First-principles data

Sr2MgOsO6 (space group I4/m) | HSE06 hybrid DFT | V/N 12.2 Å^3/atom
L10 NiPd | r2SCAN meta-GGA | V/N 12.9 Å^3/atom
NaSbO3 (space group R-3c), compare: structure | LDA against the same structure | LDA energy above the lower-energy polymorph in the trial report 53 meV per atom
Ca2Be7N6 (space group R3) | HSE06 hybrid DFT | calculated Eg 3.69 eV
K2TiO3 (space group Cmc2_1) | r2SCAN meta-GGA | ΔEf -2.62 eV/atom [measured: K2TiO3 (Cmcm): formation enthalpy -1610 kJ/mol]
Ca3CdPb2 (space group P-3m1) | DFT (PBE) | ΔEf -0.50 eV/atom
Tl2RaBaO5 (space group Cc) | r2SCAN meta-GGA | net spin moment 0.00 μ_B/atom
MoAl4 (space group Cm) | r2SCAN meta-GGA | calculated Eg 0.00 eV
BiCuO3 (space group R3c), spins: c | r2SCAN with spin-orbit coupling | E_inv (r2SCAN, negative for inverted bands) 0.52 eV
CsAgBr3 (space group I4/mmm) | r2SCAN meta-GGA | net spin moment 0.00 μ_B/atom
MnOsN2 (space group Pc) | r2SCAN meta-GGA | transport spin polarization for the optimal current direction 0.0 % | largest altermagnetic band splitting 0.00 eV | average altermagnetic spin splitting 0.000 eV | energy of the lowest non-altermagnetic order relative to the lowest altermagnetic order -12.3 meV per magnetic atom
NaAlS2 (space group Pmc2_1) | HSEsol | ΔEf -1.32 eV/atom